Li2CrF5 (space group C2/m) / r2SCAN+U / theoretical density: 2.98 g/cm^3 / E_compound − E_competing phases: 29 meV/atom
trigonal GaAlHfS5 (space group P-3m1) / r2SCAN+rVV10 / minimum energy separation to the next conduction band for states near the CBM: 0.14 eV / closest approach in energy of the top valence band to the next lower band around the VBM: 0.00 eV / mean conduction-band effective mass parallel to the layers: 0.36 m_0
tetragonal Bi2Zn5S8 (space group P-4m2) / r2SCAN+rVV10 / average volume per atom: 22.0 A^3/atom
cubic Li2InGa (space group F-43m) / PBEsol / electrical resistivity due to phonon scattering at 300 K along the least resistive direction: 41.53 micro-ohm cm / maximum-to-minimum directional resistivity ratio: 1.00 / ρ_ph(77 K) from Ziman's resistivity formula: 8.42 micro-ohm cm / phonon-limited TCR at 300 K: 0.35 % per K / electron mean free time in the Drude model at 300 K: 11.1 fs / PBEsol plasma energy: 3.26 eV
orthorhombic Na2SnAs2 (space group Cmc2_1) / r2SCAN+rVV10 / average volume per atom: 24.8 A^3/atom
monoclinic LaBiCu2S4 (space group Pm) / r2SCAN, of the electrons alone, at long wavelengths / real part of the refractive index: 3.103 / optical anisotropy Δn: 0.287
orthorhombic Hf2O (space group Pnnm) / r2SCAN / average volume per atom: 15.2 A^3/atom
monoclinic In2Ge3Se2Cl2 (space group Cm) / r2SCAN+rVV10 / theoretical density: 4.62 g/cm^3 / E_coh: 3.41 eV atom⁻¹
hexagonal SrPtB (space group P-6m2) / PBEsol / formation energy: -0.42 eV atom⁻¹
orthorhombic GeSO4 (space group Pnma) / HSE06 / formation energy: -1.28 eV atom⁻¹
tetragonal La2AcTl (space group P4_2/mmc) / r2SCAN+rVV10 (remark: the magnetic order is undecided) / maximum local magnetic moment: 0.22 μB / magnetisation μ_0M: 0.08 T / magnitude of the spin polarization at the Fermi level: 11 % / energy change from FM to the most stable non-FM ordering: 2.2 meV per magnetic atom
triclinic RbMoB3O8 (space group P1) / HSE06 / calculated VBM–CBM gap: 4.04 eV
hexagonal YPd3B2 (space group P6/mmm) / r2SCAN (remark: the magnetic order is undecided) / magnetic moment per atom: 0.00 μ_B/atom
monoclinic Li3Bi3Se2S4 (space group C2/m) / HSE06 / calculated lowest direct bandgap: 1.36 eV
BaYCuSe3 (space group Cmcm) / r2SCAN+rVV10 / magnetic moment per atom: 0.00 μ_B/atom
rhombohedral TmOBr (space group R-3m), temperature: 300 / r2SCAN+rVV10 / maximum over directions of the lattice thermal conductivity (LTC) at 300 K using r²SCAN with a dispersion correction: 17.6 W/mK / average lattice thermal conductivity κ_L at 300 K without isotope scattering (Boltzmann transport equation, r2SCAN): 12.50 W/mK / four-phonon contribution to the total scattering rate of heat-carrying phonons at 300 K (BTE, r2SCAN): 7 % / Λ_50 at 300 K (phonon BTE, r2SCAN): 45.0 nm / κ_lat along the a axis at 300 K from the phonon Boltzmann equation in r2SCAN: 17.58 W/mK / phonon thermal conductivity along b at 300 K from r²SCAN Boltzmann transport calculations: 17.58 W/mK
rhombohedral Na4CdSb2 (space group R-3m) / r2SCAN+rVV10 / average volume per atom: 33.3 A^3/atom
Rb2HfI6 (space group P4/mnc) / r2SCAN+rVV10, averaged at 300 K / average hole effective mass: 1.33 m_0
rhombohedral NaNbN2 (space group R-3m) / HSE06 / calculated VBM–CBM gap: 1.90 eV
Hg2SnCl6 (space group R-3) / HSE06 / calculated VBM–CBM gap: 3.65 eV
Na2Ca3I8 (space group R-3m) / r2SCAN / calculated VBM–CBM gap: 4.32 eV
rhombohedral Tl3Sb (space group R-3c) / isotropic Eliashberg theory in PBEsol / superconducting critical temperature T_c from the isotropic Eliashberg equations: 2.7 K
orthorhombic TlCuHfTe3 (space group Cmcm) / r2SCAN+rVV10 / formation energy: -0.62 eV atom⁻¹
SbSBr (space group Pnma) / r2SCAN+rVV10 / electron effective mass m*: 0.48 m_0